crystal  symmetry  system  expt.  functional  remark  result
monoclinic Fe5Co3B4  Cm  -  -  PBEsol+DMFT  -  largest screened d-shell local moment in the paramagnetic phase 1.485 μ_B; highest instantaneous on-site magnetic moment of the d electrons 2.178 μ_B
(0001)-oriented trigonal Pt2AuAg3 surface  P-3m1  7.1 Å film  -  r²SCAN  doubtful  work function 4.85 eV
(1 0 1)-oriented tetragonal RhAu4 surface  I4/m  10.2 Å film  -  r²SCAN  -  average distance from each atom to its closest neighbor 2.778 Å; height difference between the highest and lowest nuclei in the film 9.360 Å; shortest interatomic distance 2.747 Å
δ-Pd2Al3  -  Fe incorporated on the Al sublattice (FeAl) (11-fold site), 1 in 18  -  AM05  -  D(E) averaged from about 0.4 eV below to about 0.4 eV above EF 0.350 states/eV per atom; spin polarization near the Fermi level -20.20 %; net μ_spin per cell 3.328 μ_B; largest local magnetic moment (spin contribution) 3.036 μ_B
monoclinic Ga2PAs  P2_1/m  neutral missing As atom (VAs), 32-atom cell, from the pure elements  -  PBEsol+D3  doubtful: it includes the strain energy of another functional's geometry  formation enthalpy 2.44 eV
antiperovskite MgCo3C  Pm-3m  -  -  optPBE-vdW  -  D(E) averaged from about 0.4 eV below to about 0.4 eV above EF 0.899 states/eV per atom; spin polarization near the Fermi level -25.19 %; largest local magnetic moment (spin contribution) 0.381 μ_B
(1 1 0)-oriented monoclinic Sc4CoSb surface  C2/c  12.8 Å film  -  r²SCAN  -  work function 3.59 eV
tetragonal ZnAl2Se4 (zinc aluminum selenide)  I-42m  (1 0 1)-oriented surface, 9.7 Å film  bulk ZnAl2Se4 (phase not stated): band gap 3.68 eV (single crystal, 10 K, direct, A exciton series limit, E||c, excitonic reflection spectra)  HSE06  -  theoretical bandgap energy 3.02 eV
MgSeO4  Pnma  Au substituting for Mg, 1 in 8  -  MACE-MPA-0 (machine-learned potential)  -  substitutional energy 6.88 eV
B8 magnesium telluride  -  Sn incorporated on the Te sublattice (SnTe), 1 in 36  -  r²SCAN+rVV10  doubtful: it includes the strain energy of another functional's geometry  substitutional energy 3.54 eV
Fe-langasite Sr3Fe3Si2NbO14  -  In incorporated on the Si sublattice (InSi), 1 in 6  -  r²SCAN+rVV10  not the ground state  net μ_spin per cell 44 μ_B; largest local magnetic moment (spin contribution) 3.840 μ_B
tetragonal Mn4FeNi15  P4/mmm  Al incorporated on the Ni sublattice (AlNi) (site 1 of 6), 6.67% Al  -  HSE06  -  D(E) averaged from about 0.4 eV below to about 0.4 eV above EF 0.280 states/eV per atom; spin polarization near the Fermi level -23.86 %; net μ_spin per cell 28.57 μ_B; largest local magnetic moment (spin contribution) 4.025 μ_B
orthorhombic CrAs2 (chromium diarsenide)  Cmc2_1  -  -  PET-OMat-S (machine-learned potential)  without LO-TO splitting  top zone-centre optical mode 288 cm^-1
monoclinic TiInAl2N4  Pm  -  -  r²SCAN  -  net magnetic moment μ 0.11 μB/atom
alpha-anhydrous magnesium chloride  -  2D form, 1 layer  bulk MgCl2 (R-3m): band gap 9.2 eV  rev-vdW-DF2  -  theoretical bandgap energy 5.94 eV
TiIr2In  P4/mmm  -  -  HSE06  -  D(E) averaged from about 0.2 eV below to about 0.2 eV above EF 0.293 states/eV per atom; ⟨vF⟩ 7.691 10⁵ m/s